DFT results

Calculations on Cl_C–O_i in 4H-SiC (#186) (4H polytype, charge 0, spin 1/2, on the quasi-cubic site of C, about Cs symmetry, nucleus: Cl with 2 Si at 2.10 to 2.21 Å and 1 O at 2.29 Å, part of the defect, 2.21 Å from the atom with the most spin) with r2SCAN on HSE06 geometries (remark: the isotropic part lacks core polarization; in a test radical the isotropic part was over 25% off the all-electron value) yield an a_iso(³⁵Cl) of 76.1 MHz and a ³⁵Cl dipolar hyperfine constant T (A∥ = a_iso + 2T) of 0.45 MHz.

Calculations on the gas-phase reaction Ru(dmbd)(CO)2 + Si(OH)(NH2)3 → RuH(OSi(NH2)3)(dmbd)(CO)2 (second reactant: a molecular model of a silanol on nitride; surface modeled: silicon nitride; dmbd: 2,3-dimethylbutadiene) with transition-state theory with Eckart tunneling on PBE0-D3(BJ)//ωB97X-D3(BJ) (remark: not checked against measurements; part of the path wasn't followed, so the barrier may be higher) yield a common logarithm of the high-pressure limiting rate coefficient in cm³ molecule⁻¹ s⁻¹ at 100 °C of -28.3, a common logarithm of the high-pressure limiting rate coefficient in cm³ molecule⁻¹ s⁻¹ at 200 °C of -25.9, a common logarithm of the high-pressure limiting rate coefficient in cm³ molecule⁻¹ s⁻¹ at 300 °C of -24.3 and a common logarithm of the high-pressure limiting rate coefficient in cm³ molecule⁻¹ s⁻¹ at 400 °C of -23.2.

With RPBE//r2SCAN+rVV10, we obtain for the reaction Zn (adatom) + In (top layer) → Zn (top layer) + In (adatom) (an adatom's exchange into the top layer) on clean (110) face of InP (A = 1.47 nm² per surface cell) (remark: not checked against measurements) an activation energy E_a of 1.09 eV and a barrier for the reverse reaction of 1.48 eV.

With HSE06 on r2SCAN geometries, we obtain for an In atom (bonded to 5 O; 2.31 Å from the defect) at an O vacancy (charge 0; the missing O was bonded to 4 In; nearest metals In at 1.8 Å, In at 2.2 Å, In at 2.3 Å, In at 2.4 Å and Ga at 3.6 Å) in amorphous ternary oxide containing indium and gallium in a mole ratio of 3 to 1 (remark: such values missed their lab check, which had only other elements; a learned potential made the glass) a C_Q (e²qQ/h) of ¹¹⁵In of 247 MHz.

With r²SCAN, we obtain for amorphous In-Sn oxide (In:Sn = 9:1) (remark: a learned potential made the glass; not checked against measurements) an average Bader charge of In of 1.94 e, an average Bader charge of Sn of 2.53 e and an average Bader charge of O of -1.29 e.

With PBEsol, we obtain for Y_In in indium phosphide InP (charge state q = 0) an Y self-force constant (same in all directions) of 9.5 eV/Å².

Calculations on an adlayer of HCOO on Rh(211) (1.07 nm² cell) with rev-vdW-DF2 yield an adlayer energy of formation normalized per adsorbate, 0.9 adsorbates per nm², reference gases H2O, CH4 and H2 of 0.70 eV, an adlayer energy of formation normalized per adsorbate, 2.8 adsorbates per nm², reference gases H2O, CH4 and H2 of 0.72 eV, an adlayer energy of formation normalized per adsorbate, 3.7 adsorbates per nm², reference gases H2O, CH4 and H2 of 0.82 eV, an adlayer energy of formation normalized per adsorbate, 4.7 adsorbates per nm², reference gases H2O, CH4 and H2 of 0.87 eV, an adlayer energy of formation normalized per adsorbate, 5.6 adsorbates per nm², reference gases H2O, CH4 and H2 of 0.91 eV and an adlayer energy of formation normalized per adsorbate, 6.6 adsorbates per nm², reference gases H2O, CH4 and H2 of 1.10 eV.

With harmonic transition-state theory on optB88-vdW//rev-vdW-DF2, we obtain for the reaction Ru(Me-amd)* → Ru(CH3NC(CH3)NCH2)* + H* on Ru(10-15) (Me-amd: N,N'-dimethylacetamidinate) (remark: the same calculation in rev-vdW-DF2 missed its lab check on barriers) a 200 °C forward rate constant, log10(k/s⁻¹) of 7.2, a 300 °C forward rate constant, log10(k/s⁻¹) of 8.2, a 400 °C forward rate constant, log10(k/s⁻¹) of 8.9 and a common logarithm of the rate constant of the back reaction in s⁻¹ per site, at 300 °C and unit coverages of 4.9.

With RPBE//rev-vdW-DF2, we obtain for WBr on Si-terminated tetragonal WSi2(112) (remark: the same calculation in rev-vdW-DF2 missed its lab check) an E_form (ref. W(s), HBr(g), H2(g)) of -1.05 eV.

Calculations on an O atom (bonded to 1 In, 1 Ga and 2 Zn at 1.84 to 2.34 Å) in amorphous In-Ga-Zn oxide (In:Ga:Zn = 2:1:2) (defect-free, quenched sample 3) with HSE06 on r2SCAN geometries (remark: such values missed their lab check; a learned potential made the glass) yield a C_Q(¹⁷O) of 4.04 MHz.

Calculations on an In atom (bonded to 6 O; 3.54 Å from the defect) at an O vacancy (charge 0; the missing O was bonded to 2 In, 1 Ga and 1 Zn; nearest metals Ga at 1.6 Å, In at 1.7 Å, Zn at 2.1 Å, In at 2.5 Å and In at 3.5 Å) in amorphous In-Ga-Zn oxide (In:Ga:Zn = 2:3:1) with HSE06 on r2SCAN geometries (remark: such values missed their lab check, which had only other elements; a learned potential made the glass) yield a C_Q (e²qQ/h) of ¹¹⁵In of 81 MHz.

Calculations on single W atom on free-standing monolayer 1H-MoTe2 with one Te of the top layer substituted by O with RPBE on r2SCAN+rVV10 geometries (remark: the same calculation in r2SCAN+rVV10 missed its lab check) yield a maximum binding energy over all sites, relative to the free atom (positive = bound) of 4.77 eV and a lowest-energy-site energy with respect to an adatom on the pristine monolayer of -3.70 eV.

With r2SCAN+rVV10, we obtain for single Hf atom on freestanding pristine monolayer 1T-PtSe2 (remark: this method missed its lab check; may not be converged) a penetration transition-state energy vs. free atom of -6.37 eV and an E_TS for penetration vs. bulk Hf of 0.32 eV.

Calculations on the gas-phase abstraction TiCpCl3 + H → TiCpCl2 + HCl with ωB97M-V//ωB97X-D3(BJ) (remark: this method missed its lab check on activation energies) yield a ΔH‡(298 K) relative to separated reactants on the doublet surface of 27.4 kJ mol⁻¹.

Calculations on H_i in a-In-Ga-O (In:Ga = 2:1) (charge: -1, H–Ga bond: 1.77 Å, H–In bond: 1.88 Å, nearest O to H: 2.21 Å) with r²SCAN (remark: a learned potential made the glass; this method's wavenumbers just missed their lab check) yield a largest harmonic wavenumber of the hydrogen vibrations of 1388 1/cm and a Bader charge of the hydrogen atom of -0.45 e.

With ωB97M-V//ωB97X-D3(BJ), we obtain for the gas-phase dissociative electron attachment e⁻ + AlMe(Me-amd) → Al(Me-amd) + CH3⁻ (Me-amd: N,N'-dimethylacetamidinato) (remark: not checked against measurements) a thermodynamic threshold energy at 0 K of 1.85 eV.